Computed values

| Formula | Symmetry | System | Functional | Remark | Result |
|---|---|---|---|---|---|
| TaNbV₂O₁₀ | #6 | +1% biaxial strain in the (100) plane | GLLB-SC | doubtful | mean electron effective mass 1.78 m_e |
| Pt3In3Sn2 | Pmm2 | - | revPBE | doubtful: it includes the strain energy of another functional's geometry | formation energy -0.20 eV/atom |
| In₄Ga₂P₃Sb₃ | #156 | - | GGA-PBEsol | - | formation energy -0.13 eV/atom |
| Al₂NP | #156 | at 15 GPa | PET-OMat-S (machine-learned potential) | - | volume 13.6 Å³/atom |